Simulation summary

Cr$_4$Al$_{11}$ (P$\bar{1}$), ε_[100] = +1.2%, uniaxial
functional: r2SCAN
magnetic moment: 0.3 μB/atom

ScIrNiGa (P63mc)
functional: PBEsol
density of states within about 0.2 eV of the Fermi level: 0.585 states/eV per atom